Computed values

Hf$_3$Ge$_2$ in P4/mbm, r²SCAN geometry | LAK + Boltzmann transport with a constant relaxation time (remark: the same calculation in r2SCAN missed its lab check on Hall coefficients for a constant mean free path; a component's sign depends on the scattering that is assumed) | ordinary low-field Hall coefficient R$_H$ for B ∥ a at 295 K (negative for electrons) -0.246 ×10⁻¹⁰ m³/C | R$_H$ (ordinary, B → 0, B ∥ c, T = 295 K, negative if electron-like) 4.74 ×10⁻¹⁰ m³/C | ordinary R$_H$ at 295 K (low-field limit, directional average, negative if electron-like) 1.42 ×10⁻¹⁰ m³/C
Ni3Sn-type La$_3$Al, r²SCAN geometry | PBEsol + Boltzmann transport with a constant relaxation time (remark: the same calculation in r2SCAN missed its lab check on Hall coefficients for a constant mean free path; a component's sign depends on the scattering that is assumed) | ordinary low-field Hall coefficient R$_H$ for B ∥ a at 295 K (negative for electrons) 0.064 ×10⁻¹⁰ m³/C | R$_H$ (ordinary, B → 0, B ∥ c, T = 295 K, negative if electron-like) -3.31 ×10⁻¹⁰ m³/C | ordinary R$_H$ at 295 K (low-field limit, directional average, negative if electron-like) -1.06 ×10⁻¹⁰ m³/C
Lu5Ge3C in P63/mcm, r2SCAN structure | HSE06 + Boltzmann transport with a constant relaxation time (remark: the same calculation in r2SCAN missed its lab check on Hall coefficients for a constant mean free path; so anisotropic that a polycrystal's value can lie far from the mean) | ordinary low-field Hall coefficient R$_H$ for B ∥ a at 295 K (negative for electrons) 10.9 ×10⁻¹⁰ m³/C | R$_H$ (ordinary, B → 0, B ∥ c, T = 295 K, negative if electron-like) -24.5 ×10⁻¹⁰ m³/C | ordinary R$_H$ at 295 K (low-field limit, directional average, negative if electron-like) -0.893 ×10⁻¹⁰ m³/C
Nb$_5$Te$_4$ in I4/m, r²SCAN geometry | HSE06 + Boltzmann transport with a constant mean free path (remark: the same calculation in r2SCAN missed its lab check; the mean Hall coefficient's sign depends on the scattering that is assumed) | ordinary low-field Hall coefficient R$_H$ for B ∥ a at 295 K (negative for electrons) 0.551 ×10⁻¹⁰ m³/C | R$_H$ (ordinary, B → 0, B ∥ c, T = 295 K, negative if electron-like) -0.375 ×10⁻¹⁰ m³/C | ordinary R$_H$ at 295 K (low-field limit, directional average, negative if electron-like) 0.242 ×10⁻¹⁰ m³/C
SrPdAs in P6$_3$/mmc, r²SCAN geometry | LAK + Boltzmann transport with a constant mean free path (remark: the same calculation in r2SCAN missed its lab check; so anisotropic that a polycrystal's value can lie far from the mean) | ordinary low-field Hall coefficient R$_H$ for B ∥ a at 295 K (negative for electrons) 11.8 ×10⁻¹⁰ m³/C | R$_H$ (ordinary, B → 0, B ∥ c, T = 295 K, negative if electron-like) 4.72 ×10⁻¹⁰ m³/C | ordinary R$_H$ at 295 K (low-field limit, directional average, negative if electron-like) 9.41 ×10⁻¹⁰ m³/C
Hf4CuP in P4/mcc, r2SCAN structure | r²SCAN with spin–orbit coupling + Boltzmann transport with a constant mean free path (remark: the same calculation in r2SCAN missed its lab check) | ordinary low-field Hall coefficient R$_H$ for B ∥ a at 295 K (negative for electrons) 2.72 ×10⁻¹⁰ m³/C | R$_H$ (ordinary, B → 0, B ∥ c, T = 295 K, negative if electron-like) 2.71 ×10⁻¹⁰ m³/C | ordinary R$_H$ at 295 K (low-field limit, directional average, negative if electron-like) 2.72 ×10⁻¹⁰ m³/C
Ba$_5$Sn$_3$ in I4/mcm, r²SCAN geometry | LAK + Boltzmann transport with a constant mean free path (remark: the same calculation in r2SCAN missed its lab check; its Fermi surface is small, so slight doping could change this greatly; so anisotropic that a polycrystal's value can lie far from the mean) | ordinary low-field Hall coefficient R$_H$ for B ∥ a at 295 K (negative for electrons) -126 ×10⁻¹⁰ m³/C | R$_H$ (ordinary, B → 0, B ∥ c, T = 295 K, negative if electron-like) 163 ×10⁻¹⁰ m³/C | ordinary R$_H$ at 295 K (low-field limit, directional average, negative if electron-like) -29.9 ×10⁻¹⁰ m³/C
BaZn5 in Cmcm, r2SCAN structure, axes c < b < a | r²SCAN + Boltzmann transport with a constant mean free path (remark: this method missed its lab check) | ordinary low-field Hall coefficient R$_H$ for B ∥ a at 295 K (negative for electrons) 7.57 ×10⁻¹⁰ m³/C | low-field ordinary Hall constant at 295 K for a field applied along the b direction (positive if hole-like) 5.55 ×10⁻¹⁰ m³/C | R$_H$ (ordinary, B → 0, B ∥ c, T = 295 K, negative if electron-like) -0.664 ×10⁻¹⁰ m³/C | ordinary R$_H$ at 295 K (low-field limit, directional average, negative if electron-like) 4.15 ×10⁻¹⁰ m³/C